DFT results

crystal	space group	case	functional	remark	result
TaSiC2	P6_3mc, #186	(10-10) surface plane, 11.1 Å thick	DFT (PBE)	-	electron work function 4.02 eV
Mn5Si3-type Ta5Si3	-	neutral point defect V_Si, Ta-rich environment, 32 atoms per supercell	BLYP	doubtful: it includes the strain energy of another functional's geometry	energy of formation 1.42 eV
La3Sc	Imm2, #44	(100) surface plane, 7.2 Å thick	r2SCAN+D3(BJ)-ATM	doubtful: it includes the strain energy of another functional's geometry	γ_surf 0.93 J/m2
AlGaAs2	Cm	(010) surface, 11.9 Å film	DFT-LDA	-	γ_surf 0.77 J/m2
Ga2AlSb3	P3m1, #156	(11-20) surface plane, 8.8 Å thick	SCAN	-	CBM depth below vacuum 4.00 eV
cadmoselite (CdSe)	-	(11-20) surface plane, 6.5 Å thick	DFT (PBE)	doubtful: it includes the strain energy of another functional's geometry	γ_surf 0.25 J/m2
TiSi	Cmmm, #65	point defect W_Ti, site fraction 1/16	revPBE	-	DOS within ~0.4 eV of E_F 0.616 states/eV per atom
Pt2Al3	P-3m1, #164	neutral point defect V_Pt, Al-rich environment, 30 atoms per supercell	DFT (PBE)	doubtful: it includes the strain energy of another functional's geometry	energy of formation 0.55 eV